{"formula": "InGaZnO4 (IGZO)", "sg": "P2/m, no. 10", "case": "Rh_Ga, Ga and Zn ordered in rows, charge 0, spin 1, about Cs symmetry, nucleus: Rh with 5 O at 2.01 to 2.05 Å, part of the defect and with the most spin", "xc": "r²SCAN on HSE06 geometries", "remark": "transition-metal guests' couplings missed their lab check; the orbital term is left out, and may be large", "A_iso(¹⁰³Rh) [MHz]": 61.6, "anisotropic ¹⁰³Rh hyperfine constant b (A∥ = a + 2b) [MHz]": 21.9}
{"formula": "tetragonal SrTiO3", "sg": "I4/mcm", "case": "Rh on Ti's site, charge 0, spin 1/2, about C1 symmetry, nucleus: Rh with 6 O at 1.93 to 2.01 Å, part of the defect and with the most spin", "xc": "DD-PBE0 on HSE06 geometries", "remark": "transition-metal guests' couplings missed their lab check; some of the distortion may be the host's own; the orbital term is left out, and may be large", "A_iso(¹⁰³Rh) [MHz]": 38.6, "anisotropic ¹⁰³Rh hyperfine constant b (A∥ = a + 2b) [MHz]": 22.7}
{"formula": "corundum (alumina)", "case": "Rh_Al, charge -3, spin 1/2, about C1 symmetry, nucleus: Rh with 3 O at 2.05 to 2.12 Å and 1 Al at 2.29 Å, part of the defect and with the most spin", "xc": "DD-PBE0 on HSE06 geometries", "remark": "transition-metal guests' couplings missed their lab check; this charge is never the stable one; the orbital term is left out, and may be large", "A_iso(¹⁰³Rh) [MHz]": 92.3, "anisotropic ¹⁰³Rh hyperfine constant b (A∥ = a + 2b) [MHz]": 24.3}